DFT results

Ruddlesden–Popper Ba3Zr2O7, chlorine interstitial (Cl_i) / r²SCAN (remark: with one O atom pushed out of its site) / volume occupied by a single inserted Cl atom 23.0 Å^3
hexagonal B3 Pd7 (P6_3mc), chlorine interstitial (Cl_i) / r²SCAN (remark: with one B atom pushed out of its site) / volume occupied by a single inserted Cl atom 27.5 Å^3
monoclinic O11 Sr4 Zr4 (Pm), chlorine interstitial (Cl_i) / r²SCAN / volume occupied by a single inserted Cl atom 14.0 Å^3 / net cell magnetic moment change ΔM for one added Cl atom 0.00 μ_B
Mg3Te2Se (Cc), interstitial Cl / r2SCAN+rVV10 / volume occupied by a single inserted Cl atom 20.4 Å^3 / net cell magnetic moment change ΔM for one added Cl atom 1 μ_B
cubic As3 In4 P1 (P-43m), chlorine interstitial (Cl_i) / r2SCAN+rVV10 / volume occupied by a single inserted Cl atom 33.7 Å^3 / net cell magnetic moment change ΔM for one added Cl atom 0.00 μ_B
orthorhombic Ga1 N2 Ti4 (Cmcm), chlorine interstitial (Cl_i) / r²SCAN (remark: with one N atom pushed out of its site) / volume occupied by a single inserted Cl atom 22.1 Å^3
hexagonal C1 Co1 N2 (P6_3/mmc), chlorine interstitial (Cl_i) / r²SCAN / volume occupied by a single inserted Cl atom 33.4 Å^3 / net cell magnetic moment change ΔM for one added Cl atom 1 μ_B
cubic Si3 Y4 (I-43d), chlorine interstitial (Cl_i) / r²SCAN / volume occupied by a single inserted Cl atom 25.4 Å^3 / net cell magnetic moment change ΔM for one added Cl atom 0.00 μ_B
rhombohedral N2 V3 (R-3c), chlorine interstitial (Cl_i) / r²SCAN (remark: with one N atom pushed out of its site) / volume occupied by a single inserted Cl atom 16.2 Å^3
tetragonal Bi1 In4 Te3 (I4/mmm), chlorine interstitial (Cl_i) / r2SCAN+rVV10 / volume occupied by a single inserted Cl atom 51.2 Å^3 / net cell magnetic moment change ΔM for one added Cl atom 0.00 μ_B
cubic Be1 Cd3 Se4 (P-43m), chlorine interstitial (Cl_i) / r2SCAN+rVV10 / volume occupied by a single inserted Cl atom 17.2 Å^3 / net cell magnetic moment change ΔM for one added Cl atom 0.98 μ_B
cubic NiP2, chlorine interstitial (Cl_i) / r²SCAN (remark: with one P atom pushed out of its site) / volume occupied by a single inserted Cl atom 26.2 Å^3
tetragonal Hg4 Mg1 Te5 (I-4m2), chlorine interstitial (Cl_i) / r2SCAN+rVV10 / volume occupied by a single inserted Cl atom 22.0 Å^3 / net cell magnetic moment change ΔM for one added Cl atom 0.00 μ_B